DFT results

We ran LAK on a nanosheet of GeSSe (+1.5% biaxial strain in its plane) (remark: doubtful) and found that its E_vac − E_CBM is 5.90 eV.
We ran revPBE on a nanosheet of GST124 (remark: doubtful) and found that its E_vac − E_CBM is 4.79 eV.
When a sheet of Zr2SnPtSe8 (-1.6% uniaxial strain along a shortest lattice vector) is calculated with PBE, the E_vac − E_CBM is 5.00 eV.
When a nanosheet of titanium dibromide (-1.2% uniaxial strain along a shortest lattice vector) is calculated with PBEsol, the E_vac − E_CBM is 4.01 eV.
When a sheet of HfW2S3Se3 (+1.5% biaxial strain in its plane) is calculated with HSE06@PBE, the E_vac − E_CBM is 5.14 eV.
We ran r²SCAN on a nanosheet of phosphorus and found that its E_vac − E_CBM is 4.13 eV.
When a nanosheet of Sn2SeTe (+3% biaxial strain in its plane) is calculated with PBEsol (remark: doubtful: the k-points may have missed a band edge, or a crossing of bands), the E_vac − E_CBM is 3.65 eV.
We ran PBE on a nanosheet of ZrSn2PtSe8 (+0.75% biaxial strain in its plane) and found that its E_vac − E_CBM is 5.55 eV.
When a nanosheet of BiSb3Te6 is calculated with RPBE+D3, the E_vac − E_CBM is 4.01 eV.
When a nanosheet of tungsten ditelluride (-0.75% biaxial strain in its plane) is calculated with HSE06@PBE (remark: doubtful: the step to a band edge, which was taken from another method's bands, may not hold here), the E_vac − E_CBM is 3.11 eV.
When a nanosheet of WMoSe4 is calculated with PBEsol, the E_vac − E_CBM is 3.70 eV.
When a sheet of PtPdSe2S2 is calculated with AM05, the E_vac − E_CBM is 4.31 eV.
When a sheet of MoSeTe (+1.5% uniaxial strain in its plane, at right angles to a shortest lattice vector) is calculated with PBE (remark: doubtful), the E_vac − E_CBM is 4.29 eV.
When a nanosheet of GeSnI4 (-1.5% biaxial strain in its plane) is calculated with PBE, the E_vac − E_CBM is 3.81 eV.
When a nanosheet of germanium monosulfide (+1.5% biaxial strain in its plane) is calculated with HSE06@PBE (remark: doubtful: the step to a band edge, which was taken from another method's bands, may not hold here), the E_vac − E_CBM is 3.00 eV.
When a nanosheet of SnSSe (+3% biaxial strain in its plane) is calculated with PBE+D3 (remark: doubtful), the E_vac − E_CBM is 5.30 eV.